Ga₄P₃Sb (Amm2, no. 38), arsenic at the antimony position (AsSb), 1 in every 4 substituted by DD-RSH-CAM+SOC -> calculated widest DOS gap near the Fermi level E_F 1.046 eV, calculated E_gap (HOMO-LUMO) 1.046 eV